At the r²SCAN+rVV10 level, Ga$_{3}$PO$_{7}$(11$\bar{2}$0) (R3m) covered by MgSiN$_{2}$(120) (Pna2$_{1}$) shows a work of interfacial separation of 2.61 J/m² and an interface dipole potential of -0.51 eV.
According to r²SCAN+rVV10, the 193Ir Mössbauer resonance in monoclinic Sr$_{3}$Ca$_{2}$Ir (C2/c, no. 15) has a δ(Ir) relative to metallic Ir of 2.76 mm/s, a Mössbauer quadrupole splitting of iridium of -0.63 mm/s, an iridium electric field gradient (V$_{zz}$) of -4.05 ×10²¹ V/m² and an EFG asymmetry (Ir) of 0.08.
According to HSE06+SOC, orthorhombic Pd$_{2}$Sb (Cmc2$_{1}$, no. 36) has an a-axis Seebeck coefficient α$_{a}$ (undoped, T = 900 K) of 4 μV K⁻¹, a thermopower S (undoped, b direction, 300 K) of 2 μV K⁻¹ and a thermopower S (undoped, b direction, 600 K) of 7 μV K⁻¹.
At the r²SCAN+rVV10 level, the ThO$_{2}$(110)–Bi(0001) interface shows an interfacial separation of 2.61 angstrom.
At the r2SCAN level, Zr6AuC4 (Cmcm) shows a gold electric field gradient (V$_{zz}$) of 27.3 ×10²¹ V/m², an EFG asymmetry (Au) of 0.91, an abs(C$_{Q}$) for Au of 361 MHz and a highest Au NQR frequency of 204 MHz.
At the r2SCAN level, tetragonal SrPt$_{4}$Si$_{4}$ (I4/m, no. 87) shows a platinum electric field gradient (V$_{zz}$) of 29.7 ×10²¹ V/m² and an EFG asymmetry (Pt) of 0.26.
At the r2SCAN level, orthorhombic PuAsOSe$_{2}$ (Pccm, no. 49) shows a formation energy relative to the convex hull of 38 meV atom⁻¹.
According to r²SCAN+SOC, monoclinic Cs$_{2}$TcBr$_{2}$Cl$_{4}$ (C2/m, no. 12) has a Tc orbital moment for magnetization along [−0.35 0 1] of 0.006 μ_B, a Br orbital moment for magnetization along [−0.35 0 1] of 0.002 μ_B, an orbital magnetic moment of technetium with spins along the b axis of 0.010 μ_B and an orbital magnetic moment of bromine with spins along the b axis of 0.003 μ_B.
At the r²SCAN+rVV10 level, rhombohedral Ag$_{2}$HgSnBr$_{6}$ (R3, no. 146) shows a mercury electric field gradient (V$_{zz}$) of 2.91 ×10²¹ V/m², an EFG asymmetry (Hg) of 0.00, an abs(C$_{Q}$) for Hg of 27.2 MHz and a highest Hg NQR frequency of 13.6 MHz.
At the r²SCAN+SOC level, YCoGa (C2/m) shows an orbital magnetic moment of yttrium with spins along the b axis of -0.002 μ_B, an Y orbital moment for magnetization along [0.44 0 1] of 0.003 μ_B and a Co orbital moment for magnetization along [0.44 0 1] of 0.064 μ_B.
At the r2SCAN level, Al4CO4 (Cmc21) (remark: signs depend on the cell's orientation) shows a linear electrooptic coefficient r51 (ionic term) of -0.09 pm/V, a linear electrooptic coefficient r13 (ionic term) of -0.46 pm/V and a linear electrooptic coefficient r42 (ionic term) of 0.04 pm/V.
According to r2SCAN, the 189Os Mössbauer spectrum of Rb2KOsO4 (I4/mmm) has an e²qQ for Os of 45.85 mm/s, an osmium electric field gradient (V$_{zz}$) of 64.4 ×10²¹ V/m² and an EFG asymmetry (Os) of 0.41.